{"compound": "B19 TiPt", "space_group": "Pmma", "system": "+4.5% uniaxial strain along [010]", "method": "r2SCAN+rVV10", "reflectance at 589 nm [%]": 48.94, "refractive index at 589 nm": 3.307, "extinction coefficient at 589 nm": 2.712, "refractive index at 193 nm": 1.538, "extinction coefficient at 193 nm": 2.498}